Calculations on LiPtSb in F-43m with PBEsol yield a net magnetization of 0.00 Bohr magnetons per atom.

With r2SCAN+D4, we obtain for GeSe in Pnma a density of 5.22 g cm⁻³ and a ΔE vs. competing phases of 22 meV per atom. When GeSe (orthorhombic, Pnma) is measured, the density is 5.6 g/cm³ (298 K).

Calculations on Ir2GeSi in Pmc21 with r2SCAN, harmonic yield a lowest zone-centre optical mode frequency calculated with r2SCAN (negative if imaginary) of 71 cm^-1, a frequency of the top phonon branch at Γ at the r2SCAN level, ignoring LO-TO splitting of 389 cm^-1, a lowest r2SCAN phonon frequency at zone-boundary points q = G/2 (negative if imaginary) of 20 cm^-1, a r²SCAN minimum phonon frequency (negative if imaginary, otherwise set to 0) of 0 cm^-1, an upper limit of the r2SCAN phonon spectrum of 393 cm^-1 and a centre of gravity of the r²SCAN vibrational density of states of 188 cm^-1.

Calculations on Th4AlSn in I422 with r2SCAN yield a theoretical band gap of 0.00 eV.